DFT results

Crystal & Space group & Method & Remark & Enthalpy of mixing ΔH$_{mix}$ from the P4/mmm end members ScHfCu$_{2}$ and ScHfAg$_{2}$ [meV per atom] \\
\hline
Sc$_{2}$Hf$_{2}$Cu$_{3}$Ag & I4mm & revPBE & doubtful: it includes the strain energy of another functional's geometry & 14.42 \\